Crystal & Method & Remark & log10 of the upper limit to the rate constant in s⁻¹ at 300 °C in 100 Pa of N₂ \\
\hline
gas-phase reaction AlBr → Al + Br & a collision-limit estimate on r2SCAN-D4//PBE0-D3(BJ) with Lindemann falloff & not checked against measurements & -32.5 \\